Pd₈Al, (001) surface slab, roughly 8 angstroms thick
functional: r²SCAN
N(E) within ~0.2 eV of EF: 1.111 states/eV per atom

ZrSn2PtSe8 [C2], sheet, 2 layers
functional: BEEF-vdW
hole eff. mass (directional harmonic avg.): 0.546 mₑ

V₂W₃N₅ [P-6m2, no. 187], neutral antisite vanadium on the tungsten sublattice (site 2 of 2), pure-element reservoirs, 40-atom supercell
functional: OFR2
remark: doubtful: it includes the strain energy of another functional's geometry
E_f: -2.65 eV

SnSbSe₃ [R-3, no. 148]
functional: rev-vdW-DF2
formation enthalpy: -0.24 eV atom⁻¹

FeGaGe [Fddd, no. 70], (010) surface, 4.3 Å thick film
functional: HSE12s
remark: doubtful: it includes the strain energy of another functional's geometry
surface energy: 0.61 J/m^2

PbO₂ [Pnma, no. 62], Hf_Pb center, substitution level 1/8
functional: GGA-PBEsol
remark: doubtful: the average over energy may be far from the value at the Fermi level itself, and can even change the other way
N(E) within ~0.4 eV of EF: 0.437 states/eV per atom

chalcopyrite MgSiP₂ [I-42d, no. 122], Ru_Si center, substitution level 1/10
functional: HSE
energy of substitution: 1.34 eV

Sc₆S₅ [C2/m, no. 12], (110) surface, 15.5 Å thick film
functional: HISS
N(E) within ~0.2 eV of EF: 0.424 states/eV per atom

Ta₁₁NbSe₄₈I₄ [P2, no. 3]
functional: r²SCAN
hole eff. mass (directional harmonic avg.): 0.898 mₑ
ω_max(Γ) of the simulation cell: 311.1 cm^-1

Au₂Cu [I4/mmm, no. 139], (001) surface, 11.4 Å thick film
functional: r²SCAN
surface energy: 0.83 J/m^2

TaMnGa₂ [P4/mmm, no. 123], Heᵢ⁰ center, pure-element reservoirs, 32-atom supercell
functional: PET-OMat-S (machine-learned potential)
E_f: 6.22 eV

Cr₄Ga [I4/m, no. 87], vanadium at the chromium position, with 5% vanadium
functional: HISS
remark: doubtful: the average over energy may be far from the value at the Fermi level itself, and can even change the other way
N(E) within ~0.4 eV of EF: 0.368 states/eV per atom

Y₂Sc₂AlN₅ [C2/m, no. 12], (100) surface, 14.1 Å thick film
functional: HSE
E_vac − E_VBM: 2.95 eV

In2Al2AsSb3 [P3m1], (11-20) surface, 8.8 Å film
functional: LDA
calculated band gap: 1.12 eV

La₃GdCd₁₂ [P-6m2, no. 187]
functional: r²SCAN
magnetic moment: 0.47 Bohr magnetons per atom

HfIrRhNi [Pmmm, no. 47]
functional: GGA-PBEsol
N(E) within ~0.4 eV of EF: 0.857 states/eV per atom